Computed values

At the r2SCAN+rVV10 level, the (111) surface of BiPdTe (P213) (ending in half a plane of Te over 3 Bi and, on the other side, ending in half a plane of Te over Bi) shows a mean surface excess energy per unit area of 0.90 J m⁻² and a mean direction-averaged surface stress (tensile positive) of 1.2 N/m.
According to DFT (r2SCAN), the (10-10) hexagonal Y2AgCuO4 surface (P-6m2, No. 187) (terminated by AgO2 over 2 Y and, on the other side, terminated by CuO2 over 2 Y) has a mean surface excess energy per unit area of 0.86 J m⁻², a filled surface-state level above E_v of 0.28 eV and a mean direction-averaged surface stress (tensile positive) of 0.3 N/m.
At the r2SCAN+rVV10 level, the (001) monoclinic AgInAl4Te8 surface (C2, No. 5) (terminated by Te over AgAl and, on the other side, terminated by Te over Al, Te, Te and InAl) shows a mean surface excess energy per unit area of 0.50 J m⁻² and a mean direction-averaged surface stress (tensile positive) of 0.2 N/m.
At the DFT (r2SCAN) level, the (10-10) surface of UNiAl (P-62m) (ending in UNiAl over Al and, on the other side, ending in Al over Ni) shows a mean surface excess energy per unit area of 1.69 J m⁻² and a mean direction-averaged surface stress (tensile positive) of 1.1 N/m.
According to r2SCAN+rVV10, the (210) surface of MgHg3Te4 (P-43m) (ending in half a plane of Hg over half a plane of Te, Mg (out of MgHg) and 2 Te and, on the other side, ending in Hg (out of MgHg) over half a plane of Te, half a plane of Hg and 2 Te) has a mean surface excess energy per unit area of 0.29 J m⁻² and a mean direction-averaged surface stress (tensile positive) of 0.3 N/m.
At the DFT (r2SCAN) level, the (001) tetragonal Sr2CaMg surface (P4mm, No. 99) (terminated by Sr over Ca and, on the other side, terminated by Sr over Mg) shows a mean surface excess energy per unit area of 0.38 J m⁻² and a mean direction-averaged surface stress (tensile positive) of 0.3 N/m.
At the DFT (r2SCAN) level, the (101) tetragonal ScMn2Ga5 surface (I4/mmm, No. 139) (terminated by Ga over Mn and, on the other side, terminated by Ga over Ga and Mn) shows a mean surface excess energy per unit area of 1.25 J m⁻² and a mean direction-averaged surface stress (tensile positive) of 1.0 N/m.
At the DFT (r2SCAN) level, the (111) monoclinic Ag2CdSiTeS3 surface (Cm, No. 8) (terminated by S over Si and, on the other side, terminated by Ag over S) shows a mean surface excess energy per unit area of 0.32 J m⁻² and a mean direction-averaged surface stress (tensile positive) of 0.2 N/m.
According to DFT (r2SCAN), the (011) orthorhombic SrRh2O4 surface (Pmmn, No. 59) (terminated by half a plane of O over Sr, 2 O and 4 Rh and, on the other side, terminated by half a plane of O over Sr) has a mean surface excess energy per unit area of 1.45 J m⁻², a filled surface-state level above E_v of 0.64 eV, an empty surface state depth below E_C of 0.64 eV and a mean direction-averaged surface stress (tensile positive) of 1.2 N/m.
According to DFT (r2SCAN), the (0001) hexagonal Y3Sc3NiTe2 surface (P-62m, No. 189) (terminated by Sc3Te2 over Y3Ni and, on the other side, terminated by Y3Ni over Sc3Te2) has a mean surface excess energy per unit area of 1.08 J m⁻² and a mean direction-averaged surface stress (tensile positive) of 1.5 N/m.
According to DFT (r2SCAN), the (110) facet of tetragonal Mo5SiB2 (molybdenum borosilicide) (I4/mcm, No. 140) (terminated by half a plane of Mo over Mo2Si2 and, on the other side, terminated by half a plane of Mo over B) has a mean surface excess energy per unit area of 3.10 J m⁻² and a mean direction-averaged surface stress (tensile positive) of 3.2 N/m.
According to r2SCAN+U, the (001) monoclinic Cs2KMn3F12 surface (C2/c, No. 15) (terminated by half a plane of K over Cs) has a mean surface excess energy per unit area of 0.35 J m⁻², a filled surface-state level above E_v of 0.14 eV and a mean direction-averaged surface stress (tensile positive) of 0.1 N/m.